[DFT (r2SCAN)] Y3Fe2Si3 (Cmcm): largest atomic moment = 2.36 μB, magnetisation = 0.00 T, size of the spin polarisation at Fermi level = 0.00 %, lead of parallel spins over the best other order = -53 meV per magnetic atom
[DFT (r2SCAN)] GaIrMn4 (Amm2): largest atomic moment = 3.72 μB, magnetisation = 0.00 T, size of the spin polarisation at Fermi level = 0.00 %, lead of parallel spins over the best other order = -195 meV per magnetic atom
[r2SCAN+rVV10] MoV2S6 (R-3m) (remark: the magnetic order is undecided): largest atomic moment = 1.02 μB, magnetisation = 0.14 T, size of the spin polarisation at Fermi level = 23 %, lead of parallel spins over the best other order = 0.0 meV per magnetic atom
[r2SCAN+U] LiFe3Hf2V2O12 (R3): largest atomic moment = 3.95 μB, magnetisation = 0.59 T
[r2SCAN+U] FeSi2O6 (C2): largest atomic moment = 3.31 μB, magnetisation = 0.38 T, lead of parallel spins over the best other order = 4 meV per magnetic atom
[DFT (r2SCAN)] TiCsTe2 (R-3m): largest atomic moment = 0.91 μB, magnetisation = 0.00 T, lead of parallel spins over the best other order = -2 meV per magnetic atom
[r2SCAN+U] LiCuMnGeO4 (I-4) (remark: the magnetic order is undecided): largest atomic moment = 4.06 μB, magnetisation = 0.00 T, lead of parallel spins over the best other order = 0.0 meV per magnetic atom
[DFT (r2SCAN)] Ca4O3 (Pmm2) (remark: the magnetic order is undecided): largest atomic moment = 0.16 μB, magnetisation = 0.03 T, size of the spin polarisation at Fermi level = 12 %